The etch step (*N)2(*NH)SiCl + HF(g) + H2O(g) → (*N)2(*NH)SiF + HCl(g) + H2O(g) (HF replacing Cl, with H2O as the proton's relay) on β-Si$_{3}$N$_{4}$(0001) at surface densities of 6.0 Cl nm⁻² and 6.0 NH nm⁻² (simulation box with 1.50 nm² in-plane area) was studied in RPBE//r2SCAN+rVV10 (remark: not checked against measurements), where its co-adsorption energy of both molecules before reaction (negative if bound) equals 0.05 eV, its reaction energy (from the separated reactants to the separated products) equals -0.74 eV, its reaction energy (from the separated reactants to the adsorbed products, before desorption) equals -0.77 eV and its desorption energy of both gaseous products equals 0.03 eV.
The etch step (*O)3SiF + HF(g) + H2O(g) → (*O)2SiF2 + *OH + H2O(g) (HF breaking the Si-O back bond, with H2O as the proton's relay; biaxially strained by +4%) on α-cristobalite SiO2(101) with 4.9 single silanols per nm² (1.76 nm² cell) was studied in r2SCAN+rVV10 (remark: not checked against measurements), where its co-adsorption energy of both molecules before reaction (negative if bound) equals -1.43 eV, its reaction energy (from the separated reactants to the separated products) equals -0.41 eV, its reaction energy (from the separated reactants to the separated products, at the best site found) equals -0.55 eV, its reaction energy (from the separated reactants to the adsorbed products, before desorption) equals -1.09 eV and its desorption energy of the gaseous product equals 0.68 eV.
Within HSE06-D3(BJ)//r2SCAN+rVV10, the etch step (*Si)(*SiH)Si(OH)2 + H2O(g) + H2O(g) → (*Si)Si(OH)3 + *SiH2 + H2O(g) (H2O breaking the Si-Si chain bond, with a second H2O as the proton's relay; once the site has reacted with 1 H2O) on (110) surface of silicon with every outermost atom terminated by a single hydrogen atom (simulation box with 1.25 nm² in-plane area) (remark: not checked against measurements) is found to have a co-adsorption energy of both molecules before reaction (negative if bound) of -0.96 eV, a reaction energy (from the separated reactants to the separated products) of -0.19 eV, a reaction energy (from the separated reactants to the adsorbed products, before desorption) of -0.34 eV and a desorption energy of the gaseous product of 0.15 eV.